First-principles data

Formula & Symmetry & System & Theory & Remark & Result \\
\hline
amorphous oxide of Ga and Zn in the atomic ratio 5:1 & - & O atom (bonded to 2 Ga and 1 Zn; 3.04 Å from the defect) at interstitial H (charge +1; as a hydroxyl; nearest metals Ga at 2.4 Å, Ga at 2.6 Å, Ga at 2.6 Å, Ga at 2.8 Å and Ga at 3.4 Å) & HSE06 on r2SCAN geometries & such values missed their lab check; a learned potential made the glass; includes a lasting rearrangement of the glass & ¹⁷O quadrupolar coupling constant C_Q 4.91 MHz \\
the gas-phase dissociative ionization e⁻ + ZrBr2 → ZrBr + Br⁺ + 2 e⁻ & - & - & ωB97M-V//ωB97X-D3(BJ) & not checked against measurements; a ground state's spin is unsure & reaction threshold energy from thermochemistry at 0 K 16.32 eV \\
Al$_{3}$Sc & No. 221 & free-standing (110) slab, 0.72 nm thick,, thickness 5 atomic layers, two Al-terminated surfaces, plus an ordered top-side F adlayer, areal density 4.2 at./nm², T = 300 K, I ∥ [1-10] & RPBE on rescaled r2SCAN geometries & not checked against measurements & ballistic conductance per unit width for a Fermi level shift of -0.2 eV 5.70 G₀/nm; ballistic conductance per unit width for a Fermi level shift of -0.1 eV 5.70 G₀/nm; ballistic conductance per unit width for a Fermi level shift of +0.1 eV 4.59 G₀/nm; ballistic conductance per unit width for a Fermi level shift of +0.2 eV 4.19 G₀/nm \\
Si(001)-(2×1) surface terminated with hydrogen except at the reaction site & - & band of the Ge-H stretch of GeH bonded to Ge and two Si (one mode per cell) at the reacting site after the step SiH3CH3(g) → SiH2CH3* + H* (at the two atoms of one dimer (bare Ge and bare Ge)), cell covering 2.4 square nanometres & rev-vdW-DF2 & not checked against measurements; the product may have lower forms & integrated IR absorption intensity per cell, polarised along the surface normal 22 km/mol \\
the reaction SiF* → F* + Si* on Ru(0001) & - & - & RPBE//rev-vdW-DF2 & - & activation barrier relative to the adsorbed reactant 1.88 eV \\
zinc-blende SiGe & F-43m & W on Si's site, an ordered alloy, net spin 2 μB at charge 0 and 1 μB at charge -1 & HISS & the same atoms are lower as another defect; the spin is unsure; such values missed their lab check & E$_{opt}$ (vertical), electron photoionization to the conduction band from charge -1 0.06 eV; E$_{em}$^vert (h⁺ capture, initial q = -1) 1.29 eV \\
hafnon (HfSiO$_{4}$) & - & substitutional Al impurity at the Si site (AlSi), charge 0, spin 1/2, about Cs symmetry, nucleus: Si with 4 O at 1.62 to 1.64 Å, 3.95 Å from the atom with the most spin & DD-PBE0 on HSE06 geometries & a lower, rearranged state exists; the isotropic part lacks core polarization & Si-29 contact hyperfine constant 1.23 MHz; anisotropic ²⁹Si hyperfine constant b (A∥ = a + 2b) -0.21 MHz \\
alpha-quartz SiO$_{2}$ & - & O self-interstitial adjacent to an O self-interstitial (O$_\text{i}$–O$_\text{i}$), most favourable atomic arrangement for each defect charge & hybrid DFT (HSE06) & the supercell may bias an open shell's anisotropy; not checked against measurements & minimum principal component of the elastic dipole tensor, charge state -1, Fermi level at the valence band maximum (positive for expansion) 5.3 eV; median eigenvalue of P$_{ij}$ for q = -1 and E$_{F}$ = E$_{v}$ (positive = lattice expansion) 7.2 eV; maximum eigenvalue of the elastic dipole tensor P$_{ij}$ for q = -1 and E$_{F}$ = E$_{VBM}$ (positive = expansive) 12.3 eV \\
HfZrO$_{4}$ & No. 2 & substitutional Bi impurity at the Hf site (BiHf), atomically ordered alloy & r2SCAN with HSE06 band edges & such peaks were too low in GaN; this method missed its lab check on levels & emission maximum assuming radiative electron capture by a center of charge +1 2.47 eV \\
gas-phase reaction between IrF$_{6}$ and atomic H yielding IrF$_{5}$ and HF by abstraction & - & - & ωB97X-D3(BJ) & spin-contaminated & standard entropy of activation at 298 K (p° = 1 bar) on the triplet surface with respect to infinitely separated reactants -78.8 J/(mol K); ΔZPVE from separated reactants to the transition state on the triplet PES 2.5 kJ mol⁻¹ \\
amorphous oxide of Ga and Zn in the atomic ratio 1:2 & - & O atom (bonded to 1 Ga and 2 Zn at 1.79 to 2.01 Å), defect-free, melt-quenched sample 2 & r2SCAN with semicore states & such values missed their lab check; a learned potential made the glass & ¹⁷O quadrupolar coupling constant C_Q 4.96 MHz \\
gaseous Sn(OH)4 & - & name: tetrahydroxotin & ωB97M-V//ωB97X-D3(BJ) & - & O 2p character of the added electron's orbital in the geometry-optimised anion 34 %; Sn 5s character of the added electron's orbital in the geometry-optimised anion 30 %; Sn 5p character of the added electron's orbital in the geometry-optimised anion 24 %; added-electron orbital character not attributable to occupied free-atom shells (geometry-optimized anion) 6 %; r$_{rms}$ (added-electron orbital, anion at its optimized geometry) 2.0 angstrom \\
clean Ge(001)-(2×1) under −3.0% biaxial strain & - & reaction Si2H6(g) → Si2H5* + H* (dissociative adsorption) at the two atoms of one dimer (bare Ge and bare Ge), cell cross-section 2.41 nm² parallel to the surface & r2SCAN+rVV10 & - & d(Si-Ge) of the new bond, product 2.38 angstrom; d(H-Ge) of the new bond, product 1.54 angstrom \\
tungstenite (WS$_{2}$) & No. 194 & K in an interstitial position (K$_\text{i}$) & DD-RSH-CAM + a hydrogenic model with r2SCAN's band mass & a lower state may be missing; this method missed its lab check & charge-state transition level (+1/0) referenced to the VBM 1.54 eV; charge-state transition level (+1/0) under the CBM 0.08 eV \\
Mo(110), with half a layer of O in threefold hollows (2×1) & - & O atom (bonded to C) of intact adsorbed tricarbonyl(2,3-dimethylbutadiene)ruthenium, coverage 0.89 per nm² & PBEsol ΔSCF on r2SCAN+rVV10 geometries & its lab check passed, but had no case like this; at best metastable, as a reacted form is lower & O 1s core-electron binding energy (CEBE) from E$_{F}$ on a scale anchored to one measured line 532.81 eV \\
(431) twin boundary in β-tin & - & - & DFT (r2SCAN) & this method missed its lab check; r2SCAN puts another bulk phase lower; a lower structure may exist; sensitive to the k-points & grain boundary energy per unit area 0.206 J/m2; excess volume normalized by grain boundary area 0.20 angstrom \\
aqueous species Co(CH$_{5}$N)(H$_{2}$O)$_{5}$²⁺ & - & octahedral, quartet, ligand bound by 1 amine N; ligand, in any protonation state: methylamine & ωB97M-V/SMD//B3LYP-D4 with no outer waters & - & highest occupied orbital eigenvalue ε$_{H}$ -9.990 eV; lowest unoccupied molecular orbital (LUMO) energy (state may be diffuse) 0.421 eV; gas-to-solution transfer energy (continuum solvent model) -868.7 kJ mol⁻¹; μ (center-of-mass origin) 1.77 D \\
gas-phase dissociative ionization e⁻ + dmap → CH2NMe2⁺ + MeCHO + 2 e⁻ & - & parent molecule: 1-dimethylamino-2-propoxyl radical & r2SCAN-D4//ωB97X-D3(BJ) & not checked against measurements & reaction threshold energy from thermochemistry at 0 K 5.85 eV \\
gaseous SiMeCl2 & - & name: dichloro(methyl)silicon & r2SCAN-D4//ωB97X-D3(BJ) & this method's mean absolute error is over its lab check's limit & electron affinity (adiabatic) 1.97 eV \\
a-InGaZnO$_{4}$ obtained at a quenching rate of 3 K ps⁻¹ & - & Zn atom (with a share of the trapped electrons; neighbours O at 1.94, 2.06 and 2.15 Å; nearest metal Ga at 2.44 Å; 1.74 Å from the defect) at an O vacancy (charge 0; the missing O was bonded to 1 In, 1 Ga and 2 Zn; nearest metals Zn at 1.7 Å, Ga at 1.8 Å, Zn at 2.3 Å, In at 2.4 Å and Zn at 2.9 Å) & DFT (r2SCAN) & not checked against measurements; a learned potential made the glass; with the core hole its sign may differ & initial-state Zn 1s binding energy relative to the average for zinc in the defect-free film 0.96 eV; ΔE$_{B}$(Zn 1s, initial state) with respect to the same site in the defect-free cell 0.66 eV \\
SiF4 adsorbed on Si/Ti-terminated Ti5Si3(0001) & - & - & detailed balance with unit sticking on optB88-vdW//rev-vdW-DF2 & the same calculation in rev-vdW-DF2 missed its lab check on binding energies; the program warned about an electronic state & log10(k$_{des}$/s⁻¹) at 200 °C 1.1; log10(k$_{des}$/s⁻¹) at 300 °C 3.7; log10(k$_{des}$/s⁻¹) at 400 °C 5.5 \\
polar o-phase (Pca21) HfO$_{2}$ (010) film with 6 layers of metal ions and vacuum on both sides & - & c as the polar axis, unpassivated & HSE06 on r2SCAN+rVV10 geometries & not checked against measurements & surface formation energy (mean of both faces) 1.93 J/m2; energy with respect to the bulk monoclinic (P21/c) phase 600.4 meV per cation; parent bulk phase energy with the monoclinic (P21/c) bulk set to zero 72.4 meV per cation; magnitude of the vacuum-level offset between the two faces 0.00 eV \\
clean GaAs(001)-β2(2×4) & - & reaction GaCl3(g) → GaCl2* + Cl* (dissociative adsorption) at the two atoms of one dimer (bare As and bare As), the dimer is a top one, 2.55 nm² cell & transition-state theory on HSE06-D3(BJ)//r2SCAN+rVV10 & r2SCAN+rVV10 missed its lab check on barriers & log10 of the number of barrier crossings per second per free site from the gas at 1 Torr, 550 °C -3.2; log10 of the number of barrier crossings per second per free site from the gas at 1 Torr, 700 °C -2.2; log10 of the rate constant in s⁻¹ from the adsorbed state at 400 °C -6.2; log10 of the rate constant in s⁻¹ from the adsorbed state at 550 °C -2.5; log10 of the rate constant in s⁻¹ from the adsorbed state at 700 °C 0.0 \\
pseudomorphic Ir on Ta(110) & - & - & r2SCAN+rVV10 & - & lower principal misfit strain (positive if stretched) (against its own fcc (111)) -0.8 %; higher principal misfit strain (positive if stretched) (against its own fcc (111)) 21.5 %; in-plane misfit strain with respect to bcc (110) of the same atomic volume (positive in tension) 8.3 % \\
the gas-phase dissociative ionization e⁻ + Ni(MeCp)F → NiF + MeCp⁺ + 2 e⁻ & - & - & ωB97M-V//ωB97X-D3(BJ) & not checked against measurements; a ground state's spin is unsure & reaction threshold energy from thermochemistry at 0 K 11.49 eV \\
InAs & No. 216 & (111) ISF, 3% out-of-plane compression, with work against the resulting constant stress counted in the energy & PBEsol on r2SCAN geometries & - & electron potential-energy step across the fault, towards the cation face 0.026 eV \\
AuAl$_{2}$ & No. 225 & fluorine trapped by the aluminum vacancy, F coordinated by 1 Al, vacancy formation energy included, F referenced to gas-phase F$_{2}$ and removed Al to elemental Al & DFT (r2SCAN) & not checked against measurements; it has a very soft mode at the vacancy, so its vibrations are rough & heat of solution with zero-point correction -0.87 eV \\
TaAs & No. 109 & free-standing [100] nanowire (d = 0.44 nm), 3 atoms per unit cell, composition TaAs$_{2}$ & RPBE on rescaled r2SCAN geometries & not checked against measurements; the relaxation wasn't fully converged & per-atom excess energy E$_{exc}$ vs. bulk (0 K, extra atoms vs. grey As) 1.238 eV per atom; 0 K surface excess energy per nominal area with a grey arsenic reservoir for off-stoichiometric atoms 1.23 J/m2 \\
Si(100)-(2×1), with one Cl on each dimer atom versus methylated amorphous SiO2 (a model of SiOCH), with 2.8 Si-CH3 and 1.4 OH per nm² & - & initial uptake of tricarbonyl(2,3-dimethylbutadiene)ruthenium with no inhibitor, precursor supplied at 10 Pa & transition-state theory on HSE06-D3(BJ)//r2SCAN+rVV10 (no better than guessing on published processes) & r2SCAN+rVV10 missed its lab check on sticking probabilities; first steps on ideal surfaces, not a film's selectivity; one patch of a glass that a learned potential made; the limits are for a further step that takes 1 s or no time; the slab may have a lower form; this approach missed its lab check on selectivity; uptake on Cl-terminated Si may be too low; uptake on SiOCH may be too low & log10 relative uptake rate (Cl-terminated Si vs. SiOCH, 250 °C, lower limit) -4.7; log10 relative uptake rate (Cl-terminated Si vs. SiOCH, 350 °C, lower limit) -3.5; upper limit of log10 selectivity (ratio of uptake rates) for Cl-terminated Si over SiOCH at 250 °C -2.5; upper limit of log10 selectivity (ratio of uptake rates) for Cl-terminated Si over SiOCH at 350 °C -0.6 \\
clean (10-10)-oriented InN surface & - & reaction Mg (adatom) + In (top layer) → Mg (top layer) + In (adatom) (incorporation of an adatom), cell cross-section 1.61 nm² parallel to the surface & rev-vdW-DF2//r2SCAN+rVV10 & not checked against measurements & ΔE$_{inc}$ (negative if favourable) -1.19 eV \\
ligand exchange reaction [Zr(OH)$_{2}$(H$_{2}$O)$_{6}$]²⁺ + H$_{3}$PO$_{4}$ → [Zr(H$_{2}$PO$_{4}$)(OH)(H$_{2}$O)$_{6}$]²⁺ + H$_{2}$O in water & - & ligand, in any protonation state: phosphate & PBE0-D3(BJ)/SMD//B3LYP-D4 with 12 explicit outer waters & not checked against measurements, and ωB97M-V/SMD's mean absolute error on binding constants is 1.8 log units & log10 equilibrium constant (25 °C) 3.5 \\
the aqueous cleavage of the In-O bond of In(OH)2(H2O)-OIn(OH)2(H2O) (a cluster model of In2O3) by Cl⁻ & - & 3 further explicit waters, etchant at 1 mol/L, a path on which the metal first binds the new group & PBE0-D3(BJ)/SMD//B3LYP-D4 & this method missed its lab check; includes the metal's uptake of water; the metal may hold too few waters; forms with a further bridge, which can be much lower, were left out & free energy of the pre-reaction complex with respect to the isolated reactants at 25 °C -26.5 kJ mol⁻¹; G(TS1) − G(separated reactants) for In–Cl formation at 25 °C -13.1 kJ mol⁻¹; ΔG(INT) relative to isolated reactants (bond unbroken, new metal-bound group other than H₂O, T = 25 °C) -45.0 kJ mol⁻¹; Gibbs free energy of TS2 (In–O bond cleavage) relative to the separated reactants at 25 °C -10.3 kJ mol⁻¹; ΔG of the product complex vs. separated reactants (25 °C) -21.9 kJ mol⁻¹ \\